[GW (G0W0@PBE)] K2NaCl3 [P-3m1], -2.4% (0001) biaxial strain: calculated minimum vertical band gap = 7.930 eV
[optB88-vdW] AgTaO3 [R-3c]: calculated minimum vertical band gap = 1.987 eV
[HSEsol] CuSbF2Br2 [Pmn21]: calculated minimum vertical band gap = 2.102 eV
[HSE] GeScSbTe4, two-dimensional crystal: calculated minimum vertical band gap = 1.064 eV
[SCAN] LuScO3 [R3m], uniaxially strained by +3% along [0001], zero transverse strain: calculated minimum vertical band gap = 3.943 eV
[GW (G0W0@LDA)] AlBN2 [P3m1], +4.5% (0001) biaxial strain: calculated minimum vertical band gap = 5.803 eV
[HSE] Y3InN4 [R-3m]: calculated minimum vertical band gap = 2.525 eV
[HSE06@PBE] Zn6Te5Se [P31m]: calculated minimum vertical band gap = 1.942 eV
[r²SCAN] ordered CdS0.6Se0.4 [R3m], +2% equibiaxial strain in (0001), other strain components zero: calculated minimum vertical band gap = 1.108 eV
[GW (G0W0@LDA)] cubic NaMgF3: calculated minimum vertical band gap = 10.99 eV
[GGA-PBEsol] ordered Mg0.5Zn0.5Se [P3m1]: calculated minimum vertical band gap = 1.727 eV
[PBE0] antifluorite Mg2Sn [Fm-3m], at 1.5 GPa: calculated minimum vertical band gap = 2.868 eV; vs experiment: Mg2Sn (Fm-3m) at ambient pressure: smallest direct gap 1.2 eV